According to HSE06, Ca₃PbH₂ (Cmcm) has an enthalpy of formation of -0.66 eV atom⁻¹. According to HSE06, Y2TiIrSi2 (P-4m2) (remark: doubtful: it includes the strain energy of another functional's geometry) has an enthalpy of formation of -1.00 eV atom⁻¹. According to PBEsol, BaCu₄Se₃ (Cmcm) has an enthalpy of formation of -0.61 eV atom⁻¹. According to r²SCAN, SrCaLu₄O₈ (Amm2) has an enthalpy of formation of -3.65 eV atom⁻¹. At the r²SCAN level, Hg₃S₂Se (P-4m2) (remark: doubtful: two programs disagree under PBEsol) shows an enthalpy of formation of -0.21 eV atom⁻¹. According to optB86b-vdW, CaCu2Ga (R-3m) has an enthalpy of formation of -0.27 eV atom⁻¹. According to rMS-RPBEl, InC₄O₂F₂ (P-1) (remark: doubtful: it includes the strain energy of another functional's geometry) has an enthalpy of formation of -0.70 eV atom⁻¹. As measured, Cs2SiF6 (Fm-3m) has a formation enthalpy of -2801 kJ/mol (298 K). According to SevenNet-0 (machine-learned potential), Cs₂SiF₆ (Fm-3m) has an enthalpy of formation of -3.14 eV atom⁻¹.